DFT results

Compound & Symmetry & Case & Method & Remark & Result \\
\hline
TiW$_2$NbO$_8$(010) surface & #35 & 10.3 Å slab & r2SCAN+SOC & - & DOS near E$_F$ (about ±0.2 eV) 0.405 states/eV per atom \\
AgPS(100) surface & #62 & 17.7 Å slab & DFT (PBEsol) & - & DOS near E$_F$ (about ±0.2 eV) 0.061 states/eV per atom \\
BaIrIn2 & R3m & (11-20) surface, 7.0 Å film & hybrid DFT (HSE06) & - & DOS near E$_F$ (about ±0.2 eV) 0.324 states/eV per atom \\
YZr4Ru5 & P4/mmm & - & HISS & - & DOS near E$_F$ (about ±0.2 eV) 0.189 states/eV per atom \\
CuIn$_6$Sb$_2$(10-10) surface & #189 & 20.4 Å slab & DFT (r2SCAN) & doubtful & DOS near E$_F$ (about ±0.2 eV) 0.407 states/eV per atom \\
Pd$_5$Ni(101) surface & #123 & 10.6 Å slab & hybrid DFT (HSE06) & - & DOS near E$_F$ (about ±0.2 eV) 0.383 states/eV per atom; spin polarization near the Fermi level -48.84 %; max. atomic spin moment m$_s$ 1.481 μB \\
ZrIrGa$_2$(010) surface & #63 & 9.7 Å slab & DFT (r2SCAN) & - & DOS near E$_F$ (about ±0.2 eV) 0.620 states/eV per atom \\
FePd3 & R-3m & (11-20) surface, 8.2 Å film & DFT (r2SCAN) & - & DOS near E$_F$ (about ±0.2 eV) 0.739 states/eV per atom; spin polarization near the Fermi level -52.37 %; max. atomic spin moment m$_s$ 3.414 μB \\
Ir$_3$Pt & #166 & - & hybrid DFT (HSE06) & - & DOS near E$_F$ (about ±0.2 eV) 0.739 states/eV per atom; average Fermi velocity 7.023 10⁵ m/s \\
Ti$_2$Fe(110) surface & #139 & 10.4 Å slab & rMS-RPBEl & - & DOS near E$_F$ (about ±0.2 eV) 0.885 states/eV per atom \\
Mg$_3$WRh$_4$(100) surface & #139 & 8.7 Å slab & DFT (r2SCAN) & - & DOS near E$_F$ (about ±0.2 eV) 0.460 states/eV per atom \\
Nb$_7$Ru & #139 & - & DFT (PBEsol) & - & DOS near E$_F$ (about ±0.2 eV) 0.783 states/eV per atom; G$_H$ 69.85 GPa; Young's modulus E in the Hill approximation 187.9 GPa; C11 288.2 GPa; C12 179.8 GPa; C13 140.8 GPa \\
Sc$_3$RhGaAl$_2$Sn$_2$(010) surface & #38 & 17.9 Å slab & DFT (PBEsol) & - & DOS near E$_F$ (about ±0.2 eV) 0.417 states/eV per atom \\
CrCu$_8$ & #139 & - & DFT (PBEsol) & - & DOS near E$_F$ (about ±0.2 eV) 0.412 states/eV per atom; spin polarization near the Fermi level 0.86 %; G$_H$ 56.37 GPa; Young's modulus E in the Hill approximation 151.2 GPa; C11 258.8 GPa; C12 77.44 GPa \\
Hf$_4$SnC$_2$Se(11-20) surface & #187 & 8.4 Å slab & optPBE-vdW & - & DOS near E$_F$ (about ±0.2 eV) 0.463 states/eV per atom \\
Y$_5$Ru$_4$Ni(101) surface & #123 & 6.6 Å slab & r2SCAN+rVV10 & - & DOS near E$_F$ (about ±0.2 eV) 0.865 states/eV per atom \\